First-principles data

We ran transition-state theory on ωB97M-V//r²SCAN+rVV10 on HfI4 adsorbed on methylated amorphous SiO2 (a model of SiOCH), with 2.8 Si-CH3 and 1.4 OH per nm² (1.45 nm² cell) (remark: not checked against measurements; one patch of a glass that a learned potential made; the slab may have a lower form) and found that its k_B T² d ln k_des/dT for molecular desorption at 250 °C is 1.05 eV, its log10(k_des/s⁻¹) for molecular desorption at 150 °C is 5.4, its log10(k_des/s⁻¹) for molecular desorption at 250 °C is 7.8, its log10(k_des/s⁻¹) for molecular desorption at 350 °C is 9.4 and its log10(k_des/s⁻¹) for molecular desorption at 450 °C is 10.5.